{"compound": "Mg5ZnSe3Te3", "space_group": "P3m1", "method": "LDA", "conduction-band effective mass [m0]": 0.16}
{"compound": "Ca3Al3Sn2NbO14", "space_group": "P321", "method": "HSE06", "conduction-band effective mass [m0]": 0.53}
{"compound": "rhombohedral Cd4PbSe5", "space_group": "R3m", "method": "r²SCAN", "conduction-band effective mass [m0]": 0.20}
{"compound": "triclinic AlGaSTeSe", "space_group": "P1", "system": "-1.5% (100) biaxial strain", "method": "rSCAN", "conduction-band effective mass [m0]": 0.32}
{"compound": "monoclinic InAg3P2O8", "space_group": "C2/m", "system": "(001)-plane biaxial strain: +3%, cell clamped out of plane", "method": "r²SCAN", "conduction-band effective mass [m0]": 0.45}
{"compound": "α-NO2", "method": "r2SCAN+D3(BJ)", "conduction-band effective mass [m0]": 4.55}
{"compound": "tetragonal NiSr2H4", "space_group": "I4/mmm", "method": "vdW-DF-cx", "remark": "doubtful: the gap is so narrow that the bands may be inverted", "conduction-band effective mass [m0]": 0.27}
{"compound": "α-V2Zn2O7", "method": "vdW-DF-cx", "remark": "doubtful", "conduction-band effective mass [m0]": 2.64}
{"compound": "tetragonal Ga3BP4", "space_group": "I-42m", "system": "I-42m site ordering", "method": "GLLB-SC", "conduction-band effective mass [m0]": 0.32}
{"compound": "trigonal ZrSrTeO6", "space_group": "P312", "method": "r²SCAN", "conduction-band effective mass [m0]": 0.58}
{"compound": "1T-HfSe2", "system": "+4.5% axial strain along [1-100] at fixed cross-section", "method": "r2SCAN+D3(BJ)", "conduction-band effective mass [m0]": 0.51}
{"compound": "corundum-type In2O3", "space_group": "R-3c", "system": "-1.5% uniaxial strain parallel to [1-100]", "method": "r²SCAN", "conduction-band effective mass [m0]": 0.19, "experimental value": "unstrained In2O3 (Ia-3): electron mass 0.3 m_e (density-of-states)"}